[r2SCAN] Cr3Ti2HfGe3 in No. 38: magnetic moment = 0.62 μB per atom
[r2SCAN+U] TiIn2CuO6 in No. 59: magnetic moment = 0.00 μB per atom
[r2SCAN] PbPt2La in No. 194: magnetic moment = 0.00 μB per atom
[r2SCAN+rVV10] HfLu2Se4S in No. 12: magnetic moment = 0.00 μB per atom
[r2SCAN+rVV10] vanadium diiodide in No. 62: magnetic moment = 1.00 μB per atom
[r2SCAN+rVV10] RhCoBa2N2 in No. 164: magnetic moment = 0.00 μB per atom
[HSE06] cesium beryllium phosphate in No. 216: magnetic moment = 0.00 μB per atom
[HSEsol] LiNbI2Br4 in P1: magnetic moment = 0.00 μB per atom
[r2SCAN+rVV10] VNbS4 in No. 6: magnetic moment = 0.00 μB per atom
[PBE] IrMn3Si in No. 198: magnetic moment = 0.49 μB per atom
[PBE] FeLi3S4 in No. 121: magnetic moment = 0.12 μB per atom
[r2SCAN] Sr3Al2Sn2 in Immm: magnetic moment = 0.00 μB per atom
[r2SCAN+rVV10] TcLaSrN4 in No. 4: magnetic moment = 0.00 μB per atom
[PBE] Ga5Pd13 in No. 12: magnetic moment = 0.00 μB per atom
[r2SCAN] WTaNaO6 in No. 46: magnetic moment = 0.00 μB per atom
[r2SCAN] Pt3CuO4 in No. 223 (remark: the magnetic order is undecided): magnetic moment = 0.02 μB per atom